Task: estimate the RPBE//r2SCAN+rVV10 result for the reaction N-H* + SbCl3 → N-SbCl2* + HCl (first ligand exchange) on β-Si3N4(0001) with 6.0 NH2 and 6.0 NH per nm² (1.50 nm² cell) (remark: r2SCAN+rVV10 missed its lab check on barriers; a higher saddle may lie on the way; no saddle was found).
Answer: activation energy with respect to the adsorbed reactant 1.27 eV

Q: What does rev-vdW-DF2//r2SCAN+rVV10 give for the reaction AsH2C(CH3)3(g) + Cl* → AsHC(CH3)3* + HCl(g) (exchange with a surface group; the molecule's H atom bonds to the surface group's Cl atom, and the rest of the molecule stays on the surface) at a surface In atom at the trench's edge on otherwise clean InAs(001)-β2(2×4) (a neighbouring As bears H, 2.96 nm² cell) (remark: not checked against measurements; a lower path may exist; the saddle may be that of another motion)?
A: The activation energy with respect to the adsorbed reactant is 1.15 eV, the transition-state energy relative to the separated reactants is 0.32 eV, the activation energy of the reverse reaction starting from the adsorbed products is 0.04 eV and the energetic span of the reaction path, desorption included (largest rise from any state to a later one) is 1.62 eV.